DFT results

With LDA, we obtain for La₄Pt₄MgCd (C2/m, No. 12) (remark: doubtful: it includes the strain energy of another functional's geometry) a mixing enthalpy with respect to Immm La₂Pt₂Mg and Immm La₂Pt₂Cd of -4.591 meV per atom.